O-substituted NbN(100) (5.2 N per nm² replaced, starting from the bare surface), periodic surface cell, 0.78 nm² in area by r²SCAN+rVV10 (remark: from a provisional projection; the slab may be too thin) → mean ICOHP per O–Nb bond, added O with 1 Nb neighbours -12.29 eV, average O–Nb ICOBI of added O atoms coordinated to 1 Nb 2.07